Calculations on V-doped 4H-SiC (P6₃mc, 1.56% of Si sites substituted, 7.6×10²⁰ cm⁻³) (periodic array of neutral dopants, site beside 4 C (quasi-cubic), at the undoped r2SCAN lattice, a competing form, site symmetry 3m) with DFT (r2SCAN) (remark: not checked against measurements) yield an energy relative to the preferred form with site symmetry m of 0.13 eV, a mean nearest-neighbour distance of vanadium of 1.970 angstrom, a shortest nearest-neighbour bond length at the vanadium atom of 1.964 angstrom, a length of the longest bond between vanadium and its nearest neighbours of 1.987 angstrom, a V off-center displacement of 0.05 angstrom and a magnetic moment per impurity atom of 1 μ_B. Calculations on 4H-SiC (P63mc) with Se on 2.78% of the C sites (1.3×10²¹ cm⁻³) (periodic array of neutral dopants, site beside 4 Si (hexagonal), at the undoped r2SCAN lattice, third-lowest competing form, site symmetry 3m) with DFT (r2SCAN) (remark: not checked against measurements) yield an energy relative to the preferred form with site symmetry m of 0.27 eV, a mean nearest-neighbour distance of selenium of 2.264 angstrom, a shortest nearest-neighbour bond length at the selenium atom of 2.247 angstrom, a length of the longest bond between selenium and its nearest neighbours of 2.270 angstrom, a Se off-center displacement of 0.04 angstrom and a magnetic moment per impurity atom of 0.65 μ_B.